{"formula": "CaPdAl2Ge", "sg": "I4mm", "xc": "r²SCAN+rVV10+SOC", "formation enthalpy [eV per atom]": -0.74}
{"formula": "Rb2Se5", "sg": "C2/m", "xc": "r²SCAN+D3(BJ)", "formation enthalpy [eV per atom]": -0.71}
{"formula": "Cs6GaBAs4", "sg": "C2", "xc": "DFT (PBEsol)", "formation enthalpy [eV per atom]": -0.37}
{"formula": "MoCoPt2", "sg": "P4/mmm", "xc": "DFT (PBEsol)", "formation enthalpy [eV per atom]": -0.09}
{"formula": "Ca2Au3Ga", "sg": "R-3m", "xc": "r2SCAN meta-GGA", "formation enthalpy [eV per atom]": -0.67}
{"formula": "C5H10F6N2O4Se2", "sg": "P21/c", "xc": "DFT-LDA", "formation enthalpy [eV per atom]": -0.70}
{"formula": "PdCoSn6", "sg": "R-3", "xc": "MACE-MPA-0 (machine-learned potential)", "formation enthalpy [eV per atom]": -0.09}
{"formula": "Sc2Fe2CSn2", "sg": "C2/m", "case": "FM state", "xc": "LAK", "remark": "doubtful: it includes the strain energy of another functional's geometry", "formation enthalpy [eV per atom]": -0.22}
{"formula": "Ta3NbW2Pt2", "sg": "Pmm2", "xc": "r2SCAN meta-GGA", "formation enthalpy [eV per atom]": -0.33}
{"formula": "ZrIn6", "sg": "Fm-3m", "xc": "PET-MAD-S 1.6 (machine-learned potential)", "formation enthalpy [eV per atom]": -0.20}
{"formula": "BiTiO3", "sg": "P63/mmc", "xc": "SevenNet-0 (machine-learned potential)", "formation enthalpy [eV per atom]": -2.04}
{"formula": "SnCd3SeTe3", "sg": "R3m", "xc": "PET-OMAD-S (machine-learned potential)", "formation enthalpy [eV per atom]": -0.31}
{"formula": "WTiSi2C4", "sg": "P3m1", "case": "ordered, space group P3m1, 10% unlike pairs", "xc": "r2SCAN meta-GGA", "formation enthalpy [eV per atom]": -0.05}
{"formula": "Ga2In4AsSb5", "sg": "Pmm2", "xc": "MACE-MPA-0 (machine-learned potential)", "formation enthalpy [eV per atom]": -0.14}
{"formula": "Ti3Ru", "sg": "P4/mmm", "xc": "DFT-LDA", "formation enthalpy [eV per atom]": -0.36}
{"formula": "Hf2NbSe3Te3", "sg": "P3m1", "xc": "HSE06 hybrid DFT", "remark": "doubtful: it includes the strain energy of another functional's geometry", "formation enthalpy [eV per atom]": -1.05}